crystal	theory	remark	lowest-energy-site energy with respect to bulk rhenium [eV]	formation energy of the pass-through transition state, referenced to bulk Re [eV]	ΔE at the most stable site, relative to an adatom on the defect-free sheet [eV]	energy change from an adatom on the pristine sheet to the transition state for crossing the sheet [eV]
one Re atom on free-standing graphene with a single C vacancy	r²SCAN+rVV10	this method missed its lab check	-0.17	3.50	-7.97	-4.29